We ran hybrid DFT (HSE06) on RbLi₂F₃ (space group Immm, #71) and found that its lattice constant a is 3.873 Å, its lattice constant b is 3.880 Å, its lattice constant c is 9.901 Å, its density is 3.490 g/cm³, its mean distance to the nearest neighbour is 2.079 Å and its shortest distance between two atoms is 1.898 Å.

We ran hybrid DFT (HSE06) on a neutral aluminum vacancy (V_Al) (5-fold site) in La₂Pt₄GaAl₃ (space group P4̄m2, #115) (40-atom cell) and found that its density of states within about 0.4 eV of the Fermi level is 0.549 states/eV per atom.

We ran DFT (r2SCAN) on the Mg₂CuAs₂O₈(001) surface (space group P1̄, #2) (18.6 Å film) and found that its net moment is 0.1 μB/atom.

When InAl₃As₂Sb₂ (space group R3m, #160) is calculated with MACE-MPA-0+D3(BJ) (machine-learned potential), the energy of formation is -0.2 eV/atom.

When the KMnCl₃(100) surface (space group P4/mbm, #127) (3.4 Å film) is calculated with HSE03 (remark: not the ground state), the calculated band gap is 3.4 eV.

We ran DFT (PBEsol) on the Rh₂ZnIn₂(100) surface (space group P4/mbm, #127) (6.5 Å film) and found that its surface energy is 1.9 J/m2.

When a substitutional indium impurity at the cadmium site (In_Cd) (next to 1 S, 2 Se and 1 Te) in Cd₅SSeTe₃ (space group P1, #1) (1 in 15) is calculated with DFT (r2SCAN), the lattice constant a is 4.514 Å, the lattice constant b is 6.321 Å, the lattice constant c is 11.90 Å, the mean distance from the doped site to its 4 nearest neighbours is 2.767 Å and the change in volume per atom is 1.261 %.

When a (100) film of Ir2CoZn (about 9 Å thick, with Mn for the outermost Co) is calculated with hybrid DFT (HSE06) (remark: doubtful), the work function is 4.7 eV.

We ran hybrid DFT (HSE06) on Ti₄ZnN₂ (space group Cmcm, #63) and found that its density of states within about 0.4 eV of the Fermi level is 0.316 states/eV per atom.

We ran DFT (r2SCAN) on VRh₂ (space group Pnma, #62) and found that its lattice constant a is 5.177 Å, its lattice constant b is 4.105 Å, its lattice constant c is 7.682 Å, its density is 10.45 g/cm³, its mean distance to the nearest neighbour is 2.482 Å and its shortest distance between two atoms is 2.482 Å.

We ran DFT (PBEsol) on Ir2CuAl4 (space group R-3m) (remark: without LO-TO splitting) and found that its top optical phonon is 365 cm-1.

When neutral carbon on the nitrogen site (C_N) (site 3 of 3) in Ta₄Nb₄CN₃ (space group P3m1, #156) (48-atom cell) is calculated with DFT (r2SCAN), the mean outward shift of the defect site's first shell of neighbours is 0.002 Å and the largest shift of a host atom is 0.015 Å.